r2SCAN meta-GGA gives rock-salt HfN in Fm-3m (at 3 GPa) a room-temperature resistivity of 15 micro-ohm cm. In experiments on HfN (fcc, Fm-3m) at ambient pressure, the resistivity is 33 μΩ cm.
DFT (PBEsol) gives ceria (CeO2) in Fm-3m (+2% uniaxial strain along [111]) a lowest optical phonon frequency at Γ (imaginary shown as negative) of 266.4 cm⁻¹.
PET-OMAD-S (machine-learned potential) gives HfWTiC in P-6m2 (remark: without LO-TO splitting) an ω_max(Γ) of 648 cm⁻¹.
DFT (PBEsol) predicts that ZnO in F-43m (-2% biaxial strain in the (111) plane) has a computed minimum direct band gap of 0.611 eV. In experiments on unstrained ZnO (zinc blende, F-43m), the band gap is 3.27 eV.
DFT (PBEsol) predicts that Na2LiY3S6 in C2/m has a hole effective mass (harmonic mean over directions) of 0.669 mₑ, an arithmetic mean of the Voigt and Reuss shear moduli of 31.79 GPa, a Young's modulus (Voigt–Reuss–Hill average) of 78.49 GPa, a maximum phonon frequency at Γ (simulation cell) of 278.3 cm⁻¹, a mixing enthalpy with respect to R-3m NaYS2 and R-3m LiYS2 of 9.558 meV atom⁻¹ and a Poisson's ratio νH in the Hill approximation of 0.234.
MACE-MPA-0 (machine-learned potential) gives B1 CaSe (pressurized to 6 GPa) an atomic volume of 24 Å3/atom.
MACE-MPA-0 (machine-learned potential) predicts that zinc-blende CdS in F-43m (under biaxial strain of +2.25% in the (110) plane) has a total energy per atom referenced to zero strain of 6.574 meV atom⁻¹ and a ⟨σ∥⟩ (tension positive) of 1.789 GPa.
DFT (PBEsol) gives α-Ca an electronic density of states near the Fermi level (within about 0.2 eV) of 1.286 states/eV per atom, an average band velocity magnitude at EF of 3.621 10⁵ m/s, a polarization-averaged intraband plasma energy of 4.071 eV and a direction-averaged resistivity scaling figure of merit (ρ0λ) of 12.00 10⁻¹⁶ Ω m².